Calculated properties

Calculations on interstitial B at the Σ3 (111)[1-10] symmetric tilt grain boundary in bcc Mo (one B atom per 0.17 nm² of boundary, pulled along its normal at 0 K with the lateral lattice held, 30-site bicrystal 4.5 Å across at its narrowest with boundaries 14 Å apart, strain counted from the clean bicrystal's length, tension positive) with r2SCAN yield a normal component of stress at 18% extension of 33.9 GPa and a normal component of stress at 19.5% extension of 34.9 GPa.